compound & symmetry & case & theory & DOS near EF (about ±0.4 eV) [states/eV per atom] \\
\hline
Ta3Mo2C5 & Immm & - & PBEsol & 0.440 \\
Pd4Se7S & R3 & - & r2SCAN & 0.549 \\
rock-salt indium(II) telluride & - & - & LDA & 0.398 \\
ordered Ta0.5Nb0.5Al3 & P4/mmm & Va_Al^0 (next to 8 Al and 4 Nb), 32-atom cell & PBE & 0.304 \\